Computed values

## vacant O site near the boundary between non-crystalline ZrO$_2$ and non-crystalline Al$_2$O$_3$, 5.2 Å into the amorphous Al2O3 from interface 1, total charge 0, reaction: the O vacancy + H2 → 2 H on its cations
DFT-r2SCAN results
remark: one path at one site in one model; not checked against measurements
IS energy referenced to the separated reactants, neutral site and gas-phase H$_2$: 0.71 eV
TS energy referenced to the separated reactants, neutral site and gas-phase H$_2$: 1.22 eV
energy of the final state with respect to the neutral site plus free H$_2$: -0.84 eV